Computed values

amorphous Al₂O₃ with a surface OH density of 7.2 nm⁻², surface Al atom (bonded to 5 O, and to N of the adsorbate; 1.9 Å below the adsorbate-free surface's top heavy atom) beside intact adsorbed HNMe2, adsorbate coverage of 0.90 per nm²
functional: HSE06 ΔSCF on r2SCAN+rVV10 geometries
remark: one small patch, and a learned potential made the glass; the surface is metastable, as it has a lower form
aluminum 2p3/2 core-electron binding energy shift (ΔCEBE) from the same level in the substrate: 0.55 eV